| Crystal | Space group | System | Functional | Remark | Result |
|---|---|---|---|---|---|
| CaNb₂CN₂ | P6₃/mmc | spin-orbit: if heavy | r2SCAN with the coupling to phonons | - | Sommerfeld coefficient γ in r2SCAN, with any correction for spin-orbit coupling 4.42 mJ/(mol K²) |
| Sc₃Sb₂S | P3̄m1 | - | Eliashberg theory (on r2SCAN's linear response, with PBEsol's spin-orbit correction) | - | Sommerfeld coefficient γ in r2SCAN, with any correction for spin-orbit coupling 5.93 mJ/(mol K²); superconducting temperature by anisotropic Eliashberg theory in r2SCAN, with any correction for spin-orbit coupling 0.0 K; electron-phonon coupling λ in r2SCAN, with any correction for spin-orbit coupling 0.31; superconducting temperature by isotropic Eliashberg theory in r2SCAN, with any correction for spin-orbit coupling 0.0 K; product of λ and the phonons' mean square energy 145 meV²; logarithmic mean energy of the phonons that couple in r2SCAN, with any correction for spin-orbit coupling 19.2 meV |
| Zr₈Tc | R3̄ | spin-orbit: if heavy | r2SCAN with the coupling to phonons | - | Sommerfeld coefficient γ in r2SCAN, with any correction for spin-orbit coupling 66.62 mJ/(mol K²) |
| Y₃ZrO | Pm3̄m | - | r2SCAN with the coupling to phonons | - | Sommerfeld coefficient γ in r2SCAN, with any correction for spin-orbit coupling 17.12 mJ/(mol K²) |
| Zr₄RhN₂ | I4/mmm | spin-orbit: if heavy | r2SCAN with the coupling to phonons | - | Sommerfeld coefficient γ in r2SCAN, with any correction for spin-orbit coupling 18.45 mJ/(mol K²) |
| Pd₆PH₃ | P4mm | spin-orbit: if heavy | r2SCAN with the coupling to phonons | - | Sommerfeld coefficient γ in r2SCAN, with any correction for spin-orbit coupling 9.58 mJ/(mol K²) |
| LiTiAl₆ | Fm3̄m | spin-orbit: if heavy | r2SCAN with the coupling to phonons | - | Sommerfeld coefficient γ in r2SCAN, with any correction for spin-orbit coupling 6.31 mJ/(mol K²) |
| Zr₅Al₃ | P3̄m1 | spin-orbit: if heavy | r2SCAN with the coupling to phonons | - | Sommerfeld coefficient γ in r2SCAN, with any correction for spin-orbit coupling 20.60 mJ/(mol K²) |
| La₂Y | P6₃/mmc | spin-orbit: if heavy | r2SCAN with the coupling to phonons | relaxed again to a volume 9% larger than its try's | Sommerfeld coefficient γ in r2SCAN, with any correction for spin-orbit coupling 56.18 mJ/(mol K²) |
| LiMgB₃ | R3̄m | spin-orbit: if heavy | r2SCAN with the coupling to phonons | - | Sommerfeld coefficient γ in r2SCAN, with any correction for spin-orbit coupling 4.15 mJ/(mol K²) |
| Pt₃Al | P4/mbm | - | Eliashberg theory (on r2SCAN's linear response, with PBEsol's spin-orbit correction) | - | Sommerfeld coefficient γ in r2SCAN, with any correction for spin-orbit coupling 7.63 mJ/(mol K²); superconducting temperature by anisotropic Eliashberg theory in r2SCAN, with any correction for spin-orbit coupling 0.0 K; electron-phonon coupling λ 0.38; superconducting temperature by isotropic Eliashberg theory in r2SCAN, with any correction for spin-orbit coupling 0.0 K; product of λ and the phonons' mean square energy in r2SCAN, with any correction for spin-orbit coupling 75 meV²; logarithmic mean energy of the phonons that couple 11.4 meV |
| Ti2Nb2C3N | R-3m | spin-orbit: if heavy | r2SCAN with the coupling to phonons | - | Sommerfeld coefficient γ in r2SCAN, with any correction for spin-orbit coupling 11.06 mJ/(mol K²) |